PBE predicts that palladium on the (111) face of platinum at 150 °C has a center of the d band of -1.88 eV, an energy change of the most favourable swap with the second atomic layer of -0.05 eV, an atop M–CO stretch frequency of 464 1/cm and a C-O stretch freq. (CO, top site) of 2059 1/cm.